DFT results

Formula & Symmetry & Case & Functional & Remark & Result \\
\hline
MgB9N & R-3m, no. 166 & holes & r2SCAN with spin–orbit coupling & - & S at carrier concentration 1e+18 cm⁻³ and T = 900 K 724 μV/K; S at carrier concentration 1e+19 cm⁻³ and T = 900 K 526 μV/K; S at carrier concentration 1e+20 cm⁻³ and T = 900 K 329 μV/K; S at carrier concentration 1e+21 cm⁻³ and T = 900 K 143 μV/K \\
GaYTe3 & Ama2, no. 40 & electrons & r2SCAN with spin–orbit coupling & The undoped crystal's own electrons and holes change the coefficient by 10 μV/K or more up to 10¹⁸ per cm³ at 600 K and up to 10¹⁹ at 900 K, and the second set's often at heavier doping and lower temperature too. Those values hang on the gap, and on giving electrons and holes the same relaxation time. r2SCAN usually makes a gap too narrow. HSE06 gives these bands a gap of 0.84 eV & S at carrier concentration 1e+18 cm⁻³ and T = 900 K -194 μV/K; S at carrier concentration 1e+19 cm⁻³ and T = 900 K -322 μV/K; S at carrier concentration 1e+20 cm⁻³ and T = 900 K -182 μV/K; S at carrier concentration 1e+21 cm⁻³ and T = 900 K -81 μV/K \\
Zr2ON2 & P1 & holes & r2SCAN with spin–orbit coupling & - & S at carrier concentration 1e+18 cm⁻³ and T = 900 K 722 μV/K; S at carrier concentration 1e+19 cm⁻³ and T = 900 K 524 μV/K; S at carrier concentration 1e+20 cm⁻³ and T = 900 K 326 μV/K; S at carrier concentration 1e+21 cm⁻³ and T = 900 K 131 μV/K \\
SeS2 (selenium disulphide) & P1, no. 1 & holes & HSE06 with spin–orbit coupling & - & S at carrier concentration 1e+18 cm⁻³ and T = 900 K 755 μV/K; S at carrier concentration 1e+19 cm⁻³ and T = 900 K 557 μV/K; S at carrier concentration 1e+20 cm⁻³ and T = 900 K 360 μV/K; S at carrier concentration 1e+21 cm⁻³ and T = 900 K 173 μV/K \\
InAgP2Se6 & P-31c, no. 163 & holes & HSE06 with spin–orbit coupling & - & S at carrier concentration 1e+18 cm⁻³ and T = 900 K 762 μV/K; S at carrier concentration 1e+19 cm⁻³ and T = 900 K 567 μV/K; S at carrier concentration 1e+20 cm⁻³ and T = 900 K 369 μV/K; S at carrier concentration 1e+21 cm⁻³ and T = 900 K 176 μV/K \\
TaLaSr2O6 & P2_1/c, no. 14 & holes & r2SCAN with spin–orbit coupling & The holes are so heavy that they may hop rather than move in bands, which the calculation assumes & S at carrier concentration 1e+18 cm⁻³ and T = 900 K 857 μV/K; S at carrier concentration 1e+19 cm⁻³ and T = 900 K 659 μV/K; S at carrier concentration 1e+20 cm⁻³ and T = 900 K 460 μV/K; S at carrier concentration 1e+21 cm⁻³ and T = 900 K 262 μV/K \\
Ca3RhC3N3 & P6_3/m, no. 176 & electrons & r2SCAN with spin–orbit coupling & The undoped crystal's own electrons and holes change the coefficient by 10 μV/K or more up to 10¹⁹ per cm³ at 900 K, and the second set's often at heavier doping and lower temperature too. Those values hang on the gap, and on giving electrons and holes the same relaxation time. r2SCAN usually makes a gap too narrow. HSE06 gives these bands a gap of 1.29 eV & S at carrier concentration 1e+18 cm⁻³ and T = 900 K -386 μV/K; S at carrier concentration 1e+19 cm⁻³ and T = 900 K -400 μV/K; S at carrier concentration 1e+20 cm⁻³ and T = 900 K -228 μV/K; S at carrier concentration 1e+21 cm⁻³ and T = 900 K -78 μV/K \\
CaMg2F6 & C2/m & holes & HSE06 with spin–orbit coupling & The holes are so heavy that they may hop rather than move in bands, which the calculation assumes & S at carrier concentration 1e+18 cm⁻³ and T = 900 K 937 μV/K; S at carrier concentration 1e+19 cm⁻³ and T = 900 K 739 μV/K; S at carrier concentration 1e+20 cm⁻³ and T = 900 K 541 μV/K; S at carrier concentration 1e+21 cm⁻³ and T = 900 K 343 μV/K \\
WSn2O5 & P2_1/c, no. 14 & holes & r2SCAN with spin–orbit coupling & - & S at carrier concentration 1e+18 cm⁻³ and T = 900 K 775 μV/K; S at carrier concentration 1e+19 cm⁻³ and T = 900 K 577 μV/K; S at carrier concentration 1e+20 cm⁻³ and T = 900 K 378 μV/K; S at carrier concentration 1e+21 cm⁻³ and T = 900 K 179 μV/K \\
Sc2Sr2O5 & C2/m, no. 12 & holes & r2SCAN with spin–orbit coupling & - & S at carrier concentration 1e+18 cm⁻³ and T = 900 K 804 μV/K; S at carrier concentration 1e+19 cm⁻³ and T = 900 K 606 μV/K; S at carrier concentration 1e+20 cm⁻³ and T = 900 K 409 μV/K; S at carrier concentration 1e+21 cm⁻³ and T = 900 K 218 μV/K \\
CsPO3 (caesium metaphosphate) & Pnma, no. 62 & electrons & HSE06 with spin–orbit coupling & - & S at carrier concentration 1e+18 cm⁻³ and T = 900 K -542 μV/K; S at carrier concentration 1e+19 cm⁻³ and T = 900 K -345 μV/K; S at carrier concentration 1e+20 cm⁻³ and T = 900 K -162 μV/K \\
WSr2N3 & P-1, no. 2 & holes & HSE06 with spin–orbit coupling & - & S at carrier concentration 1e+18 cm⁻³ and T = 900 K 774 μV/K; S at carrier concentration 1e+19 cm⁻³ and T = 900 K 578 μV/K; S at carrier concentration 1e+20 cm⁻³ and T = 900 K 379 μV/K; S at carrier concentration 1e+21 cm⁻³ and T = 900 K 174 μV/K \\
johachidolite (AlCaB3O7) & - & holes & HSE06 with spin–orbit coupling & - & S at carrier concentration 1e+18 cm⁻³ and T = 900 K 832 μV/K; S at carrier concentration 1e+19 cm⁻³ and T = 900 K 633 μV/K; S at carrier concentration 1e+20 cm⁻³ and T = 900 K 435 μV/K; S at carrier concentration 1e+21 cm⁻³ and T = 900 K 236 μV/K \\
CsBF4 (cesium fluoroborate) & Pnma, no. 62 & holes & HSE06 with spin–orbit coupling & The holes are so heavy that they may hop rather than move in bands, which the calculation assumes & S at carrier concentration 1e+18 cm⁻³ and T = 900 K 907 μV/K; S at carrier concentration 1e+19 cm⁻³ and T = 900 K 708 μV/K; S at carrier concentration 1e+20 cm⁻³ and T = 900 K 510 μV/K; S at carrier concentration 1e+21 cm⁻³ and T = 900 K 311 μV/K \\
BaS3O9 & P2_1, no. 4 & electrons & HSE06 with spin–orbit coupling & The electrons are so heavy that they may hop rather than move in bands, which the calculation assumes & S at carrier concentration 1e+18 cm⁻³ and T = 900 K -775 μV/K; S at carrier concentration 1e+19 cm⁻³ and T = 900 K -576 μV/K; S at carrier concentration 1e+20 cm⁻³ and T = 900 K -377 μV/K; S at carrier concentration 1e+21 cm⁻³ and T = 900 K -172 μV/K \\
GaScO3 & C2/c, no. 15 & holes & r2SCAN with spin–orbit coupling & - & S at carrier concentration 1e+18 cm⁻³ and T = 900 K 760 μV/K; S at carrier concentration 1e+19 cm⁻³ and T = 900 K 562 μV/K; S at carrier concentration 1e+20 cm⁻³ and T = 900 K 363 μV/K; S at carrier concentration 1e+21 cm⁻³ and T = 900 K 165 μV/K \\
Sn3F8 (tritin octafluoride) & P2_1/c, no. 14 & electrons & r2SCAN with spin–orbit coupling & - & S at carrier concentration 1e+18 cm⁻³ and T = 900 K -711 μV/K; S at carrier concentration 1e+19 cm⁻³ and T = 900 K -513 μV/K; S at carrier concentration 1e+20 cm⁻³ and T = 900 K -317 μV/K; S at carrier concentration 1e+21 cm⁻³ and T = 900 K -130 μV/K \\
Mo2WTe6 & P3m1, no. 156 & holes & HSE06 with spin–orbit coupling & - & S at carrier concentration 1e+18 cm⁻³ and T = 900 K 329 μV/K; S at carrier concentration 1e+19 cm⁻³ and T = 900 K 314 μV/K; S at carrier concentration 1e+20 cm⁻³ and T = 900 K 148 μV/K; S at carrier concentration 1e+21 cm⁻³ and T = 900 K 109 μV/K \\
AlGaCu2O4 & P-3m1, no. 164 & holes & r2SCAN with spin–orbit coupling & - & S at carrier concentration 1e+18 cm⁻³ and T = 900 K 900 μV/K; S at carrier concentration 1e+19 cm⁻³ and T = 900 K 702 μV/K; S at carrier concentration 1e+20 cm⁻³ and T = 900 K 504 μV/K; S at carrier concentration 1e+21 cm⁻³ and T = 900 K 303 μV/K \\
C4H5LiO6 & P21 & electrons & HSE06 with spin–orbit coupling & - & S at carrier concentration 1e+18 cm⁻³ and T = 900 K -824 μV/K; S at carrier concentration 1e+19 cm⁻³ and T = 900 K -625 μV/K; S at carrier concentration 1e+20 cm⁻³ and T = 900 K -426 μV/K; S at carrier concentration 1e+21 cm⁻³ and T = 900 K -223 μV/K \\
orthorhombic lead zirconium oxide & - & holes & r2SCAN with spin–orbit coupling & - & S at carrier concentration 1e+18 cm⁻³ and T = 900 K 703 μV/K; S at carrier concentration 1e+19 cm⁻³ and T = 900 K 505 μV/K; S at carrier concentration 1e+20 cm⁻³ and T = 900 K 308 μV/K; S at carrier concentration 1e+21 cm⁻³ and T = 900 K 125 μV/K \\
SnCa4Se5 & C2/m, no. 12 & electrons & HSE06 with spin–orbit coupling & - & S at carrier concentration 1e+18 cm⁻³ and T = 900 K -645 μV/K; S at carrier concentration 1e+19 cm⁻³ and T = 900 K -447 μV/K; S at carrier concentration 1e+20 cm⁻³ and T = 900 K -255 μV/K; S at carrier concentration 1e+21 cm⁻³ and T = 900 K -99 μV/K \\
NH4Al(CO3)(OH)2 (ammonium aluminium carbonate hydroxide) & Pnma, no. 62 & holes & r2SCAN with spin–orbit coupling & The holes are so heavy that they may hop rather than move in bands, which the calculation assumes & S at carrier concentration 1e+18 cm⁻³ and T = 900 K 807 μV/K; S at carrier concentration 1e+19 cm⁻³ and T = 900 K 609 μV/K; S at carrier concentration 1e+20 cm⁻³ and T = 900 K 411 μV/K; S at carrier concentration 1e+21 cm⁻³ and T = 900 K 212 μV/K \\
PdLi2F6 & P4_2/mnm, no. 136 & electrons & HSE06 with spin–orbit coupling & - & S at carrier concentration 1e+18 cm⁻³ and T = 900 K -855 μV/K; S at carrier concentration 1e+19 cm⁻³ and T = 900 K -656 μV/K; S at carrier concentration 1e+20 cm⁻³ and T = 900 K -458 μV/K; S at carrier concentration 1e+21 cm⁻³ and T = 900 K -258 μV/K \\